DFT results

Q: What does hybrid DFT (HSE06) give for SrGa2As2O7 in R32?
A: The computed smallest direct band-gap energy E<sub>g</sub>,dir is 5.52 eV.

Task: estimate the r2SCAN+U result for tetragonal Au<sub>2</sub>Co<sub>2</sub>O<sub>5</sub> in P4<sub>2</sub>mc.
Answer: formation energy from the elements -0.63 eV per atom

Task: estimate the r2SCAN+U result for FeScTaO5 in P-1.
Answer: magnetic moment per atom 0.00 μ_B/atom

Q: What does DFT (PBEsol) give for spinel MgDy<sub>2</sub>S<sub>4</sub>?
A: The compression modulus is 67 GPa.

Task: estimate the DFT (r2SCAN) result for orthorhombic SnScF<sub>7</sub> in Imma.
Answer: average potential for lithium uptake down to 1.5 V 3.00 V, specific capacity for lithium down to 1.5 V 361 mAh/g and volume change on Li uptake down to 1.5 V -3 %

Task: estimate the DFT (r2SCAN) result for MnIr in P63/mmc.
Answer: maximum magnetic moment on an individual atom 3.54 μB, magnetisation μ<sub>0M</sub> 0.00 T, magnitude of the spin polarisation P at the Fermi energy 0.00 % and magnetic energy difference ΔE = E<sub>other</sub> − E<sub>FM</sub> (lowest-energy other order) -366.5 meV per magnetic atom

Task: estimate the DFT (r2SCAN) result for monoclinic ScCuSrF<sub>6</sub> in C2/m.
Answer: magnetic moment per atom 0.00 μ_B/atom

Q: What does DFT (r2SCAN) give for orthorhombic FeNbSi in Pnma?
A: The rigidity modulus is 106 GPa and the modulus of elasticity is 267 GPa.

Task: estimate the DFT (r2SCAN) result for hexagonal Sc<sub>6</sub>Ge in P6<sub>3</sub>/m.
Answer: volume 22.4 A^3/atom

Q: What does DFT (r2SCAN) give for orthorhombic NiCoMg (011) in Imma?
A: The E<sub>surf</sub> is 1.79 J m-2.

Task: estimate the r2SCAN+rVV10 result for orthorhombic ZrAs<sub>2</sub>O<sub>5</sub> in Pbcn.
Answer: volume 14.2 A^3/atom

Task: estimate the r2SCAN+rVV10 result for rhombohedral ReUO<sub>6</sub> in R-3 (remark: the magnetic order is undecided).
Answer: magnetic moment per atom 0.12 μ_B/atom

Q: What does r2SCAN+rVV10 give for In2TeS5 in Cm?
A: The volume is 24.2 A^3/atom.

Task: estimate the DFT (r2SCAN) result for tetragonal BaCs<sub>2</sub>I<sub>4</sub> in I-42d.
Answer: formation energy from the elements -1.91 eV per atom

Task: estimate the DFT (r2SCAN) result for monoclinic CuBa<sub>2</sub>Te<sub>3</sub> in P2<sub>1</sub>/c.
Answer: volume 36.2 A^3/atom

Task: estimate the DFT (PBEsol) result for trigonal TaTi<sub>2</sub>C<sub>2</sub> in P-3m1.
Answer: rigidity modulus 49 GPa and modulus of elasticity 134 GPa